Calculated properties

crystal & symmetry & case & functional & γ_surf [J/m2] \\
\hline
Hf8C2N3 & C2/m & (101) surface & r²SCAN & 2.27 \\
BiSbCl₈ & P2₁/c, no. 14 & (001) slab & r2SCAN+rVV10 & 0.09 \\